Computed values

amorphous In-Ga-Zn oxide (In:Ga:Zn = 3:1:2), O atom (bonded to 1 In, 1 Ga and 1 Zn at 1.83 to 2.12 Å), defect-free, quenched sample 4 | LAK on r²SCAN geometries (remark: such values missed their lab check; a learned potential made the glass) | ¹⁷O quadrupolar coupling constant C_Q: 4.46 MHz
GaN (space group P63mc), Frank–Shockley partial, Burgers vector 1/6⟨2-203⟩, line along ⟨11-20⟩, fault plane (0001), core structure: 5/7 ring, with every atom fourfold, dipole array with cores 16 Å apart | dielectric-dependent r²SCAN hybrid on r²SCAN geometries (remark: not checked against measurements) | average line energy of the Ga- and N-terminated dislocation cores, sum of core, elastic strain and fault terms: 2.182 eV/Å
La5RuPb3 (space group P63/mcm), r2SCAN structure | r²SCAN with spin–orbit coupling + Boltzmann transport with a constant mean free path (remark: not checked against measurements) | relative resistivity change in a transverse magnetic field (orbital effect, averaged over three axes, B times mean free path of 100 T nm): 3.6 % | relative resistivity change in a transverse magnetic field (orbital effect, averaged over three axes, B times mean free path of 1000 T nm): 110 % | relative resistivity change from orbital motion in a longitudinal magnetic field, averaged over three axes at Bℓ = 100 T nm: 1.7 % | relative resistivity change from orbital motion in a longitudinal magnetic field, averaged over three axes at Bℓ = 1000 T nm: 36 %
amorphous indium gallium zinc oxide with an atomic ratio of In:Ga:Zn = 1:3:2, O atom (bonded to 1 In, 1 Ga and 1 Zn; to 1 In, 1 Ga and 2 Zn without the defect; 2.49 Å from the defect) at an O vacancy holding one H (charge -1; as H on metal; the missing O was bonded to 2 In, 1 Ga and 1 Zn; nearest metals In at 2.0 Å, In at 2.2 Å, Ga at 2.2 Å, Zn at 2.3 Å and Ga at 3.5 Å) | HSE06 on r²SCAN geometries (remark: such values missed their lab check; a learned potential made the glass; metals trap two of the electrons, and in HSE06 such forms are almost never as stable as charge +1) | ¹⁷O quadrupolar coupling constant C_Q: 4.52 MHz
(2×2)-O_fcc/Ir(111) at θ_O = 0.25, surface O atom (bonded to Ir, and to C of the adsorbate; 0.9 Å above the adsorbate-free surface's top heavy atom) beside reacted HCHO (split into CHO (on Ir and O) and H (on Ir)), adsorbed at an areal density of 0.98/nm² | r²SCAN on r²SCAN+rVV10 geometries (remark: other products may be lower) | Bader effective charge of oxygen in the ground state: -1.12 e | Bader atomic charge q(O) in the core-hole final state, hole charge counted: -0.71 e
interstitial H in non-crystalline InGaZnO4, sample #7 (168 atoms), Fermi level at the CBM, relative to ½H2 | HSE (remark: a learned potential made the glass; the activation energy is too high, to judge by measurements) | combined formation (lowest) and long-range migration energy, E_f + E_b, in the +1 charge state: 0.19 eV
bare NiAl(110), Ta atom (bonded to 5 Cl, and to Ni of the surface) of intact adsorbed TaCl5, coverage 1.08 per nm² | r²SCAN on r²SCAN+rVV10 geometries | Bader effective charge of tantalum in the ground state: 2.13 e | Bader atomic charge q(Ta) in the core-hole final state, hole charge counted: 1.58 e | number of electrons gained by the adsorbate on core-hole formation from Bader analysis, which overestimates the charge transfer: 1.33
clean Ru(0001) single-crystal surface, ordered monolayer of the thiol C11H24OS (R-SH → RS* + ½ H2, R = 11-hydroxyundecyl), 4.54 molecules/nm², 2 per cell | optB88-vdW on rev-vdW-DF2 geometries (remark: not checked against measurements) | grafting energy per molecule from the vapour onto the ungrafted surface (favourable when negative): -3.41 eV
gaseous WOF4(OMe2), name: (dimethyl ether)tetrafluorooxotungsten | ωB97M-V without VV10//ωB97X-D3(BJ) (remark: not checked against measurements) | α_iso (static, electronic): 11.2 Å^3
gas-phase ion-pair formation e⁻ + GaH3(NCMe) → GaH3⁻ + MeCN⁺ + e⁻, NCMe: acetonitrile | ωB97M-V//ωB97X-D3(BJ) (remark: not checked against measurements) | 0 K thermochemical limit for the reaction: 12.18 eV
amorphous In-Ga oxide (In:Ga = 1:2), O atom (of those within 4 Å) whose 1s level changes most at an O vacancy (charge 0) | HSE06 ΔSCF on r²SCAN geometries (remark: not checked against measurements; a learned potential made the glass; some sites include a lasting rearrangement of the glass) | ΔE_B(O 1s) relative to the O average in the defect-free film (mean of 9 sites): -0.21 eV | ΔBE(O 1s) relative to the O mean in the defect-free film (min of 9 sites): -1.12 eV | highest O 1s core-level shift among 9 sites, relative to the mean O 1s binding energy of the defect-free film: 0.59 eV | dispersion (1 s.d.) of oxygen 1s core-level shifts among 9 sites: 0.48 eV | average O 1s BE shift for the 3 sites with 2 In and 1 Ga nearest neighbors (vs. the O mean in the defect-free film): -0.61 eV | average O 1s BE shift for the 3 sites with 1 In and 2 Ga nearest neighbors (vs. the O mean in the defect-free film): -0.17 eV
aqueous conversion of [CeCl(OH)(H2O)6]²⁺ (dodecahedral, singlet) to [CeCl(OH)(H2O)7]²⁺ (capped square antiprismatic, singlet), reaction balanced with liquid water | PBE0-D3(BJ)/SMD//B3LYP-D4 with no outer waters (remark: not checked against measurements) | standard free energy change ΔG° at 25 °C: 19.5 kJ/mol